First-principles data

r2SCAN on r2SCAN+rVV10 geometries run on non-crystalline SiC hydrogenated to 42 at.% H (cell formula Si40C44H60), one HCl molecule, at one cell's bottleneck, centred 1.82 Å from the nearest atom of the undisturbed glass, closest contact H to H 1.23 Å (remark: not checked against measurements; the glass is a bond-switching model; for the intact gas, which may also react with the glass; a lower path may be missing) finished: activation energy for permeation, from the gas phase to the top of the easiest path through the glass = 1.40 eV, E_TS − E_min for diffusion (TS: highest point of the easiest path through the glass, min: lowest-energy site) = 1.44 eV
r2SCAN on r2SCAN+rVV10 geometries run on amorphous GeS2, one He atom (remark: not checked against measurements; a learned potential made the glass; in some cells a lower path may be missing) finished: activation energy for permeation, from the gas phase to the top of the easiest path through the glass (median of 5 cells) = 0.29 eV, median diffusion barrier over 5 cells (highest point on the lowest-barrier path through the glass, relative to the lowest-energy site) = 0.28 eV